DFT results

BaN4Sn2Sr in P222_1, (2,2) superlattice / r2SCAN / harmonic mean of the directional hole effective masses: 1.119 mₑ
GaIn3S2SeTe in Pm, (1,1) superlattice / r2SCAN / harmonic mean of the directional hole effective masses: 0.471 mₑ
AsGa2In2P2Sb in C2, (3,3) superlattice / PBEsol (remark: doubtful: the gap is so narrow that the bands may be inverted) / harmonic mean of the directional hole effective masses: 0.060 mₑ
LiLa2AuO2S2 in P-4m2 / PBEsol / harmonic mean of the directional hole effective masses: 0.580 mₑ
Na2SSeSr in P-3m1, (4,4) superlattice / r2SCAN / harmonic mean of the directional hole effective masses: 0.889 mₑ
GeMg2N4Si in I-4 / WC (remark: doubtful) / harmonic mean of the directional hole effective masses: 1.425 mₑ
Pt3Rb2S4 in Fmmm / PBEsol / harmonic mean of the directional hole effective masses: 0.999 mₑ
CuLiO2Sr in Imma, (1,1) superlattice / vdW-DF2 (remark: doubtful) / harmonic mean of the directional hole effective masses: 0.993 mₑ
BaGaNbO6Sr in F-43m, (1,1) superlattice / PBEsol (remark: doubtful) / harmonic mean of the directional hole effective masses: 1.214 mₑ
Zn2HfSnO6 in R3, 2 + 2 superlattice / PBEsol (remark: doubtful: two programs disagree under PBEsol) / harmonic mean of the directional hole effective masses: 2.589 mₑ
CsBaSb in P4/nmm / HSE06 (remark: doubtful) / harmonic mean of the directional hole effective masses: 1.031 mₑ
AsCsNaPZn2 in P4mm, (1,1) superlattice / mTASK / harmonic mean of the directional hole effective masses: 0.494 mₑ